Computed values

Crystal; Symmetry; Method; Net moment [μB/atom]
CaLaI5; Cmcm; r2SCAN+rVV10; 0.0
YTaN2; #62; r2SCAN; 0.0
ScTaN2; P63/mmc; r2SCAN; 0.0
La3AlO6; Cmc21; r2SCAN; 0.0